{"formula": "α-quartz SiO₂", "case": "O vacancy defect, charge -1, spin 1/2, about C1 symmetry, nucleus: O with 2 Si at 1.60 to 1.62 Å, 3.74 Å from the atom with the most spin", "xc": "r²SCAN on HSE06 geometries", "remark": "a lower, rearranged state exists; in a test radical the isotropic part was over 25% off the all-electron value", "isotropic ¹⁷O HFCC [MHz]": -10.6, "anisotropic ¹⁷O hyperfine coupling constant b (A∥ = a + 2b) [MHz]": -0.88}